We ran HSE06 on the (101) surface of Cu2InGaSe4 (I-4) (ending in Cu over Se, from the bulk band edges) and found that its EA is 4.52 eV.

When a vanadium-for-Li substitution in tetragonal Li8N2Te (I4_1md) (8b lattice site, (x, y, z) = (0, 0.15, 0.18), growth limit where this defect forms most easily) is calculated with r²SCAN with HSE06 band edges, the defect formation energy at mid-gap is 4.28 eV.